DFT (r2SCAN) gives AgRb<sub>3</sub>Se (space group Pnma) an E<sub>f</sub> of -0.6 eV atom⁻¹.

DFT (r2SCAN) gives Bi<sub>2</sub>CoGd<sub>6</sub> (space group P-62m) a mean atomic volume of 29 Å³ per atom.

DFT-PBE predicts that Fe<sub>2</sub>RbCl<sub>7</sub> (space group P2<sub>1</sub>) has a theoretical density of 2.00 g/cm^3, a formation energy with respect to competing phases of -13 meV atom⁻¹ and a cohesive energy of the solid of 3.16 eV atom⁻¹.

DFT (r2SCAN) gives Al<sub>4</sub>LaKSi<sub>4</sub> (space group P-3m1) (treated as non-magnetic) a calculated energy band gap of 0.0 eV.

hybrid DFT (HSE06) gives Y3BiThSe5 (space group Cmmm) a calculated lowest direct bandgap of 0.27 eV.

HSEsol predicts that Ag<sub>2</sub>Cs<sub>2</sub>BrCl<sub>5</sub> (space group I4mm) (treated as non-magnetic) has an E<sub>f</sub> of -1.1 eV atom⁻¹.

r2SCAN+rVV10 gives Hf<sub>3</sub>Co<sub>3</sub>SbTe<sub>3</sub> (space group R3m) a mean atomic volume of 21 Å³ per atom.

DFT-PBE predicts that BeMgB (space group F-43m) has an E<sub>f</sub> of 0.4 eV atom⁻¹.

DFT-PBE gives MgNaBO<sub>3</sub> (space group C2/c) a theoretical density of 2.84 g/cm^3, a formation energy with respect to competing phases of 7 meV atom⁻¹ and a cohesive energy of the solid of 5.43 eV atom⁻¹.

DFT (r2SCAN) predicts that SnMgLa (space group Pnma) has a mean atomic volume of 28 Å³ per atom.

r2SCAN+rVV10 predicts that TiLaSbO (space group P4/nmm) has a theoretical density of 6.22 g/cm^3, a formation energy with respect to competing phases of 116 meV atom⁻¹, a cohesive energy of the solid of 5.78 eV atom⁻¹ and a N(E<sub>F</sub>) of 0.21 per eV per atom.

DFT (r2SCAN) gives Al<sub>2</sub>MgCu<sub>2</sub>Te<sub>5</sub> (space group Cm) an E<sub>f</sub> of -0.5 eV atom⁻¹.

a test of r2SCAN+rVV10's magnetic order (no splitting calculated) gives FeCu<sub>2</sub>I<sub>4</sub> (space group I-42m) a mean AM spin splitting at the HSE06 level of 0.000 eV.

DFT-PBE predicts that wolframite InTaO4 (space group P2/c) has an E<sub>f</sub> of -2.3 eV atom⁻¹.

DFT (r2SCAN) predicts that CoFeTiGe (space group F-43m) has a mean atomic volume of 12 Å³ per atom.

DFT-PBE gives YCr(BO3)2 (space group R-3) a calculated energy band gap of 2.2 eV.

hybrid DFT (HSE06) predicts that RbTe (space group Pbam) has a calculated lowest direct bandgap of 1.74 eV.

DFT (r2SCAN) predicts that MoTaZr<sub>3</sub>C<sub>5</sub> (space group R3m) has a mean atomic volume of 12 Å³ per atom.

DFT (r2SCAN) predicts that K<sub>2</sub>RbAs (space group Fm-3m) has a calculated energy band gap of 1.2 eV.

DFT (r2SCAN) predicts that TiO2 (space group C2) has a total magnetic moment per atom of 0.0 μB per atom.

r2SCAN+rVV10 predicts that NaLa6OsI12 (space group R-3) has a theoretical density of 5.16 g/cm^3, a formation energy with respect to competing phases of -14 meV atom⁻¹ and a cohesive energy of the solid of 4.18 eV atom⁻¹.

r2SCAN+rVV10 gives RbKPtC2 (space group P21/m) an E<sub>f</sub> of -0.1 eV atom⁻¹.

DFT (r2SCAN) gives PdFeBaAs<sub>2</sub> (space group I4/mmm) a formation energy with respect to competing phases of -2 meV atom⁻¹ and a N(E<sub>F</sub>) of 0.31 per eV per atom.

In experiments on PdZnF6 (LiSbF6 type, R-3), the density is 4.9 g/cm³ (X-ray). r2SCAN+rVV10 gives PdZnF<sub>6</sub> (space group P2<sub>1</sub>/c) a theoretical density of 4.74 g/cm^3, a formation energy with respect to competing phases of 49 meV atom⁻¹ and a cohesive energy of the solid of 3.31 eV atom⁻¹.